[DFT-r2SCAN] CdBe4Au3 in No. 146, Zn-for-Be substitution (Zn_Be) (13-fold site), doped with 12.5% zinc: unit cell dimension a = 6.644 Å, unit-cell edge length c = 8.649 Å, doped-site bond distance d_avg, averaged over the 13 nearest neighbours = 2.836 Å, volumetric strain based on volume per atom = 3.522 %
[PBE+D3(BJ)] SbTe in No. 164, I-for-Te substitution (I_Te) (site 3 of 3), substitution level 1/18: unit cell dimension a = 4.329 Å, unit-cell edge length c = 23.15 Å, doped-site bond distance d_avg, averaged over the 6 nearest neighbours = 3.346 Å, volumetric strain based on volume per atom = 0.837 %
[DFT-r2SCAN] MgV2O6 in Amm2, N substituting for O (1-fold site), 1 in 24: unit cell dimension a = 5.147 Å, lattice parameter b = 5.425 Å, unit-cell edge length c = 9.586 Å, average distance from the dopant atom to the nearest neighboring atom = 1.671 Å, volumetric strain based on volume per atom = 0.349 %
[DFT-r2SCAN] TiH in No. 225: unit cell dimension a = 4.180 Å
[DFT-PBEsol] ZnAl4HfN6 in No. 8, O-for-N substitution (O_N) (site 3 of 4), doped with 5.56% oxygen: unit cell dimension a = 5.607 Å, lattice parameter b = 9.647 Å, unit-cell edge length c = 5.029 Å, doped-site bond distance d_avg, averaged over the 4 nearest neighbours = 2.133 Å, volumetric strain based on volume per atom = 0.164 %
[DFT-r2SCAN] Ti2MoSi6 in C222: unit cell dimension a = 4.684 Å, lattice parameter b = 8.121 Å, unit-cell edge length c = 6.485 Å
[r2SCAN+D3(BJ)] ordered MoS1.5Se0.5 in No. 164, Bi-for-Se substitution (Bi_Se), substitution level 1/6: unit cell dimension a = 3.200 Å, unit-cell edge length c = 25.28 Å, doped-site bond distance d_avg, averaged over the 3 nearest neighbours = 2.888 Å, volumetric strain based on volume per atom = 1.078 %
[DFT-PBEsol] GaAl3As2Sb2 in No. 6: unit cell dimension a = 7.233 Å, lattice parameter b = 4.184 Å, unit-cell edge length c = 7.252 Å, density = 4.363 g/cc, ⟨d_NN⟩ = 2.511 Å, conventional unit cell angle β = 109.3 deg
[DFT-PBE] Si, substitutional B (B_Si), substitution level 1/32: unit cell dimension a = 5.415 Å, doped-site bond distance d_avg, averaged over the 4 nearest neighbours = 2.073 Å, volumetric strain based on volume per atom = -2.933 %
[PBE+D3(BJ)] Bi2As2Se3Te3 in Cm: unit cell dimension a = 7.088 Å, lattice parameter b = 4.089 Å, unit-cell edge length c = 19.12 Å, density = 7.171 g/cc, ⟨d_NN⟩ = 2.880 Å, mean As–neighbor distance (6 nearest neighbors) = 2.852 Å
[DFT (LDA)] Pb4SSeTe2 in R3m, Al substituting for Pb (next to 3 Se and 3 Te), 6.25% Al: unit cell dimension a = 4.352 Å, unit-cell edge length c = 42.10 Å, doped-site bond distance d_avg, averaged over the 6 nearest neighbours = 2.787 Å, volumetric strain based on volume per atom = -1.772 %
[DFT-PBEsol] ordered In0.2Ga0.8Sb in No. 8, Zn-for-Ga substitution (Zn_Ga) (site 3 of 4), substitution level 1/12: unit cell dimension a = 7.578 Å, lattice parameter b = 4.379 Å, unit-cell edge length c = 18.02 Å, doped-site bond distance d_avg, averaged over the 4 nearest neighbours = 2.617 Å, volumetric strain based on volume per atom = -0.901 %
[DFT-r2SCAN] GeSi4C4Sn in No. 160: unit cell dimension a = 3.281 Å, unit-cell edge length c = 42.19 Å
[DFT-PBEsol] Pb4SnSe5 in No. 166: unit cell dimension a = 4.292 Å, unit-cell edge length c = 52.60 Å, density = 7.969 g/cc, ⟨d_NN⟩ = 3.028 Å, shortest interatomic distance d_min = 2.987 Å
[DFT-PBE] GaAl6PAs6 in No. 44: unit cell dimension a = 4.035 Å, lattice parameter b = 4.035 Å, unit-cell edge length c = 39.84 Å
[DFT-PBE] CrMnTe2 in No. 160: unit cell dimension a = 4.422 Å, unit-cell edge length c = 22.10 Å, density = 4.821 g/cc, ⟨d_NN⟩ = 2.714 Å, shortest interatomic distance d_min = 2.703 Å